Calculated properties

| Compound | Space group | Case | Functional | Remark | Result | observed |
|---|---|---|---|---|---|---|
| Cu3Ag5 | P4/mmm, no. 123 | - | r²SCAN | - | average volume per atom 15.1 Å³/atom | - |
| La2ScGa2 | Immm | - | HSE | - | D(E) averaged from about 0.2 eV below to about 0.2 eV above E_F 0.713 states/eV per atom | - |
| Al2NP | P3m1, no. 156 | - | PET-MAD-S 1.6 (machine-learned potential) | - | B_0 124 GPa | - |
| InScY2N4 | I4/mmm, no. 139 | - | GGA-PBEsol | - | harmonic mean of the directional hole effective masses 0.282 m0; G_VRH 118.9 GPa; E_Hill 291.0 GPa; elastic stiffness constant C11 325.6 GPa; elastic stiffness constant C12 100.5 GPa | - |
| ZnInScMg | Pmmm, no. 47 | - | HSE | - | lowest zone-center optical phonon frequency (negative if imaginary) 91.46 cm^-1 | - |
| Ge2W | I4/mmm, no. 139 | - | r²SCAN | - | bulk resistivity at room temperature 27.7 μΩ·cm | - |
| TaScO4 | P2_1/c, no. 14 | - | r²SCAN | doubtful: two programs disagree under PBEsol | average lattice thermal conductivity at 300 K 9.551 W/m·K; average lattice thermal conductivity of the isotopically pure crystal at 300 K 9.554 W/m·K | - |
| CdAgCa2 | P4/mmm, no. 123 | constrained to the Ca2AgIn lattice | optB88-vdW | - | D(E) averaged from about 0.2 eV below to about 0.2 eV above E_F 0.808 states/eV per atom; ⟨v_F⟩ 5.056 10⁵ m/s | - |
| Ni2WTa3 | Fmm2, no. 42 | - | r²SCAN | - | average volume per atom 15.1 Å³/atom | - |
| Ga3In3Y2N8 | P3m1, no. 156 | - | TASK | - | average electron effective mass 0.21 m0 | - |
| Au2PdW3Hf6 | Cmmm, no. 65 | - | PET-MAD-S 1.6 (machine-learned potential) | - | transverse sound velocity v_t of the polycrystalline aggregate 1.883 km/s; Debye temperature from elastic wave velocities 237.3 K | - |
| Sn2CuNiCo | P3m1, no. 156 | +2% biaxial strain parallel to (11-20), zero out-of-plane strain | CHGNet 0.3.0 (machine-learned potential) | - | energy relative to the unstrained structure 9.066 meV atom⁻¹; half-trace of the in-plane stress tensor (compression negative) 4.194 GPa | - |
| CaNaP | P-62m, no. 189 | - | GGA-PBEsol | - | B_0 45 GPa | - |
| CdBa2H6 | Fm-3m, no. 225 | - | GGA-PBEsol | - | average electron effective mass 0.37 m0 | - |
| HgTe | F-43m, no. 216 | - | MN12-SX | - | calculated bandgap 0.00 eV | band gap = 0.0 eV (zincblende, 298 K, zero-gap, direct) |
| Th3S3H3IBr2 | Cm, no. 8 | - | r²SCAN+D3(BJ) | doubtful | average electron effective mass 1.42 m0 | - |
| Cs2Cd2SPo2 | C2/m | - | TM | doubtful: it includes the strain energy of another functional's geometry | E_form -0.74 eV/atom | - |
| Au3SiF7 | Cm | on the lattice of Ag3SiF7 | LDA | - | calculated bandgap 0.00 eV | - |
| α-GeS | - | - | BEEF-vdW | - | lowest zone-center optical phonon frequency (negative if imaginary) 43.11 cm^-1 | - |
| NbS2IBr | P-1, no. 2 | - | MACE-MPA-0+D3(BJ) (machine-learned potential) | without LO-TO splitting | highest optical phonon frequency at Γ 571 cm^-1 | - |
| Hg2Cd5S6Se | Imm2, no. 44 | +1% strain applied along the [100] axis | HSE | - | average volume per atom 26.2 Å³/atom | - |
| In2AgCa3 | P4/mmm, no. 123 | - | HSEsol | - | average volume per atom 26.8 Å³/atom | - |
| AlCd2LiSe4 | I-4, no. 82 | under 2 GPa pressure | GGA-PBEsol | - | average volume per atom 24.2 Å³/atom | - |
| SrRhGe3 | I4mm | - | HSE | - | E_form -0.64 eV/atom | - |